Computed values

a-InGaZnO (In:Ga:Zn = 2:1:1), H atom (neighbours Zn at 1.72 Å (which has 3 O), In at 2.14 Å (5 O), In at 2.36 Å (5 O), In at 2.44 Å (5 O); nearest O at 2.62 and 2.69 Å) at an O vacancy holding two H (charge +2; as one H on metal and a hydroxyl; the missing O was bonded to 3 In and 1 Zn; nearest metals Zn at 1.8 Å, In at 2.1 Å, In at 2.4 Å, In at 2.4 Å and Ga at 3.8 Å)
functional: LAK on r2SCAN geometries
remark: such values missed their lab check, which had only other elements; a learned potential made the glass
C_Q (e²qQ/h) of ²H: 0.027 MHz
EFG tensor asymmetry: 0.27